| Crystal | Space group | Case | Functional | Number of unpaired electrons in the 0 charge state | Number of unpaired electrons in the -1 charge state |
|---|---|---|---|---|---|
| BaGe2P2 | No. 105 | silicon atom occupying a phosphorus lattice site (Si_P) | r2SCAN with HSE06 band edges | 1 | 0.00 |